Computed values

## Mg2SeTe (space group I-42d, no. 122)
PET-OMat-S+D3(BJ) (machine-learned potential) results
E_f: -1.01 eV per atom

## Ag3CuAu2Sn2 (space group Amm2, no. 38)
DFT-HSE06 results
remark: doubtful: it includes the strain energy of another functional's geometry
E_f: -0.03 eV per atom

## Ga3Al2As4Sb (space group R3m, no. 160)
DFT-r2SCAN results
E_f: -0.43 eV per atom

## AgCuIn2S4 (space group I-4, no. 82)
DFT-HSE06 results
E_f: -0.60 eV per atom